DFT results

## (101̄1)-oriented rhombohedral Al1 Ga2 La4 surface (#166), 13.3 Å thick
WC results
average DOS within approximately ±0.2 eV of the Fermi level: 0.916 states/eV per atom

## chalcopyrite silver aluminum sulfide (#122)
MACE-MPA-0 (machine-learned potential) results
formation energy: -0.8 eV atom⁻¹

## (010)-oriented monoclinic Be1 Te2 Zn1 surface (#8), 6.2 Å thick
HSE06 hybrid DFT results
γ_surf: 0.3 J m⁻²

## Zr3Co2Cu3 (P31m), neutral C interstitial, 24-atom cell, from the pure elements
r2SCAN meta-GGA results
energy of formation: 0.2 eV